Compound  Space group  System  Theory  Remark  Result
4H-SiC  P63mc  zinc replacing silicon, at a hexagonal (h) Si lattice site, total spin moment 1 μB in the -1 charge state and 0 μB in the -2 charge state  HISS  such barriers missed their lab check, and real ones can be far lower  classical capture barrier from the configuration-coordinate curves (electron capture at charge -1) 1.06 eV; Marcus capture barrier (electron capture at charge -1) 1.44 eV; Marcus capture barrier (hole capture at charge -2) 0.56 eV
β-Si3N4  -  phosphorus replacing silicon paired with phosphorus replacing silicon, spin state with total moment 0 μB for defect charge 0 and 1 μB for defect charge -1  hybrid DFT (HSE06)  it has rearranged away from the named sites; one charge is never the lowest (negative U); such barriers missed their lab check, and real ones can be far lower  classical capture barrier from the configuration-coordinate curves (hole capture at charge -1) 2.08 eV
MgO  Fm-3m  Hg on Mg's site, net spin 2 μB at charge +2 and 1 μB at charge +1  hybrid DFT (HSE06)  such barriers missed their lab check, and real ones can be far lower  classical capture barrier from the configuration-coordinate curves (hole capture at charge +1) 0.06 eV; Marcus capture barrier (hole capture at charge +1) 0.06 eV
monoclinic HfO2  P21/c  Al on Hf's site next to Al on Hf's site, net spin 1 μB at charge -1 and 0 μB at charge -2, in a metastable form at charge -1  DD-r2SCAN  one charge is never the lowest (negative U); the host also self-traps holes; from an extrapolated curve; such barriers missed their lab check, and real ones can be far lower  classical capture barrier from the configuration-coordinate curves (hole capture at charge -2) 0.03 eV; Marcus capture barrier (hole capture at charge -2) 0.01 eV
diamond cubic Si  Fd-3m  Sn on Si's site next to Zn on Si's site, net spin 0 μB at charge 0 and 1 μB at charge -1  DFT (r2SCAN)  such barriers missed their lab check, and real ones can be far lower  classical capture barrier from the configuration-coordinate curves (electron capture at charge 0) 0.53 eV; Marcus capture barrier (electron capture at charge 0) 0.69 eV
cubic Y2O3  Ia-3  Ge on Y's site, on the Y site with 6 O neighbours at a mean 2.28 Å, net spin 0 μB at charge -1 and 1 μB at charge -2, in a metastable form at charge -1  DFT (r2SCAN)  one vibration describes it poorly; such barriers missed their lab check, and real ones can be far lower  classical capture barrier from the configuration-coordinate curves (electron capture at charge -1) 0.22 eV
2H-MoS2  P63/mmc  hydrogen at an interstitial site, spin state with total moment 0 μB for defect charge +1 and 1 μB for defect charge 0  DFT (r2SCAN)  one vibration describes it poorly; such barriers missed their lab check, and real ones can be far lower  classical capture barrier from the configuration-coordinate curves (hole capture at charge 0) 0.01 eV
β-Ga2O3  -  nitrogen replacing oxygen paired with a missing gallium atom, CN(Ga site) = 4 O at 1.84 Å on average, CN(O site) = 3 Ga at 1.87 Å on average, total moment 1 μ_B in the -1 charge state and 0 μ_B in the -2 charge state, using the metastable structure of the -1 charge state  HISS  one charge is never the lowest (negative U); such barriers missed their lab check, and real ones can be far lower  classical capture barrier from the configuration-coordinate curves (electron capture at charge -1) 0.04 eV; Marcus capture barrier (electron capture at charge -1) 0.05 eV
rutile TiO2  P42/mnm  osmium replacing titanium, spin state with total moment 2 μB for defect charge 0 and 1 μB for defect charge -1  HISS  depends on the cell's size; from an extrapolated curve; such barriers missed their lab check, and real ones can be far lower  classical capture barrier from the configuration-coordinate curves (electron capture at charge 0) 0.00 eV
wurtzite AlN  P63mc  S on N's site next to a vacancy of Al, net spin 1 μB at charge -1 and 0 μB at charge -2  HISS  from an extrapolated curve; such barriers missed their lab check, and real ones can be far lower  classical capture barrier from the configuration-coordinate curves (hole capture at charge -2) 1.43 eV
sapphire (Al2O3)  -  indium replacing aluminum, spin state with total moment 0 μB for defect charge 0 and 1 μB for defect charge -1  HISS  one charge is never the lowest (negative U); from an extrapolated curve; such barriers missed their lab check, and real ones can be far lower  classical capture barrier from the configuration-coordinate curves (electron capture at charge 0) 0.05 eV; Marcus capture barrier (electron capture at charge 0) 0.06 eV
cubic ZnS  -  nitrogen replacing sulfur, spin state with total moment 0 μB for defect charge +1 and 1 μB for defect charge 0  hybrid DFT (HSE06)  it has rearranged away from the named sites; the carrier changes its orbital on the way; one vibration describes it poorly; such barriers missed their lab check, and real ones can be far lower  classical capture barrier from the configuration-coordinate curves (hole capture at charge 0) 1.04 eV
rutile SnO2  -  nitrogen replacing oxygen, spin state with total moment 1 μB for defect charge 0 and 0 μB for defect charge -1  DFT (r2SCAN)  such barriers missed their lab check, and real ones can be far lower  classical capture barrier from the configuration-coordinate curves (electron capture at charge 0) 0.18 eV; Marcus capture barrier (electron capture at charge 0) 0.18 eV; Marcus capture barrier (hole capture at charge -1) 0.12 eV
A-La2O3  -  tin replacing lanthanum, overall spin moment 0 μB when the defect charge is +1, 1 μB when it is 0, metastable arrangement when it is 0  DD-r2SCAN  one charge is never the lowest (negative U); the carrier changes its orbital on the way; one vibration describes it poorly; the host also self-traps holes; such barriers missed their lab check, and real ones can be far lower  classical capture barrier from the configuration-coordinate curves (hole capture at charge 0) 1.24 eV
InGaZnO4  P2/m  hafnium replacing indium paired with a native oxygen interstitial, cation-ordered structure, In site coordinated by 6 O, average distance 2.19 Å, total magnetic moment 0 μB for q = +1 and 1 μB for q = 0, metastable configuration for q = +1  DFT (r2SCAN)  a lower electronic state was found; one charge is never the lowest (negative U); such barriers missed their lab check, and real ones can be far lower  classical capture barrier from the configuration-coordinate curves (hole capture at charge 0) 0.14 eV
α-quartz SiO2  P3221  Zr on Si's site next to a vacancy of Si, net spin 1 μB at charge +1 and 0 μB at charge 0  HISS  the carrier changes its orbital on the way; from an extrapolated curve; such barriers missed their lab check, and real ones can be far lower  classical capture barrier from the configuration-coordinate curves (hole capture at charge 0) 0.00 eV
c-BN  -  hydrogen at an interstitial site, overall spin moment 1 μB when the defect charge is 0, 0 μB when it is -1, metastable arrangement when it is -1  DFT (r2SCAN)  such barriers missed their lab check, and real ones can be far lower  classical capture barrier from the configuration-coordinate curves (electron capture at charge 0) 0.08 eV; Marcus capture barrier (electron capture at charge 0) 0.08 eV
monoclinic ZrO2  P21/c  Ag on Zr's site, net spin 0 μB at charge -1 and 1 μB at charge -2  DFT (r2SCAN)  such barriers missed their lab check, and real ones can be far lower  classical capture barrier from the configuration-coordinate curves (electron capture at charge -1) 0.63 eV; Marcus capture barrier (electron capture at charge -1) 0.63 eV
ZnO  -  fluorine replacing oxygen paired with a missing zinc atom, spin state with total moment 1 μB for defect charge 0 and 0 μB for defect charge -1  HISS  from an extrapolated curve; such barriers missed their lab check, and real ones can be far lower  classical capture barrier from the configuration-coordinate curves (hole capture at charge -1) 0.05 eV
HfZrO4  Pc  germanium replacing hafnium, spin state with total moment 0 μB for defect charge 0 and 1 μB for defect charge -1  HISS  one charge is never the lowest (negative U); one vibration describes it poorly; from an extrapolated curve; such barriers missed their lab check, and real ones can be far lower  classical capture barrier from the configuration-coordinate curves (electron capture at charge 0) 0.06 eV; Marcus capture barrier (electron capture at charge 0) 0.03 eV
sinoite (Si2N2O)  -  germanium replacing silicon, spin state with total moment 0 μB for defect charge 0 and 1 μB for defect charge -1  hybrid DFT (HSE06)  one charge is never the lowest (negative U); from an extrapolated curve; such barriers missed their lab check, and real ones can be far lower  classical capture barrier from the configuration-coordinate curves (electron capture at charge 0) 0.29 eV; Marcus capture barrier (electron capture at charge 0) 0.28 eV; Marcus capture barrier (hole capture at charge -1) 1.76 eV
diamond (C)  -  substitutional zinc, spin state with total moment 3 μB for defect charge +1 and 2 μB for defect charge 0  hybrid DFT (HSE06)  the spin is unsure; such barriers missed their lab check, and real ones can be far lower  classical capture barrier from the configuration-coordinate curves (hole capture at charge 0) 1.06 eV; Marcus capture barrier (hole capture at charge 0) 0.83 eV
GaN  -  oxygen replacing nitrogen paired with a missing gallium atom, spin state with total moment 1 μB for defect charge +1 and 2 μB for defect charge 0  DD-r2SCAN  the spin is unsure; may be a broken-symmetry spin state; the carrier changes its orbital on the way; such barriers missed their lab check, and real ones can be far lower  classical capture barrier from the configuration-coordinate curves (hole capture at charge 0) 0.10 eV; Marcus capture barrier (hole capture at charge 0) 0.13 eV
zinc-blende GaP  F-43m  Sb on Ga's site, net spin 1 μB at charge +1 and 0 μB at charge 0  DFT (r2SCAN)  such barriers missed their lab check, and real ones can be far lower  classical capture barrier from the configuration-coordinate curves (hole capture at charge 0) 0.81 eV; Marcus capture barrier (hole capture at charge 0) 0.86 eV